Calculated properties

Calculations on tantalum-site rhenium in wolframite indium tantalate (sublattice concentration 1/4) with PET-OMat-S+D3(BJ) (machine-learned potential) yield a ΔE_sub of 5.91 eV. With r²SCAN, we obtain for tantalum-site niobium (14-fold site) in Al6 Mn1 Ta6 (space group R-3m) (sublattice concentration 1/24) (remark: not the ground state) a ΔE_sub of -0.19 eV. With HSE, we obtain for scandium-site zirconium (site 2 of 2) in Al1 Ga2 N5 Sc2 (space group R3m) (sublattice concentration 1/8) a ΔE_sub of 1.59 eV. With PET-OMAD-S (machine-learned potential), we obtain for antimony-site tin in C1 Sb2 Sc4 (space group I4/mmm) (sublattice concentration 1/10) a ΔE_sub of 0.36 eV.